compound; system; theory; remark; integrated IR absorption intensity per cell, summed over both in-plane polarisations [km/mol]
α-cristobalite SiO2(101) with 4.9 single silanols per nm²; "band of the bend of OH bonded to Si (mixed with the Si-O stretch of OH bonded to Si; motion of the slab's own bonds; the higher in wavenumber of 2 such; 2 modes per cell) at the reacting site before the step O-SiMe3* + ZrCl4 → O-ZrCl3* + SiMe3Cl (earlier: SiMe3(NMe2) binds at O-H and loses NMe2 as HNMe2), 1.6 nm² cell"; DFT (PBEsol); "not checked against measurements; rough, from few k-points"; 230
surface-hydroxylated α-Al2O3(0001) with bridge-bonded OH at an areal density of 15.3 nm⁻²; "band of the bend of OH bonded to two Al (mixed with the symmetric Mo-O stretch of O bonded to two Al and Mo; the 3rd highest in wavenumber of 3 such; 2 modes per cell) at the reacting site after the step O-H* + (O)2MoF4* → (O)3MoF3* + HF (earlier: MoF6 binds at O-H and loses F as HF, then the grafted group loses F as HF to another O-H), cell covering 1.4 square nanometres"; DFT (PBEsol); "not checked against measurements; the product may have lower forms; rough, from few k-points"; 170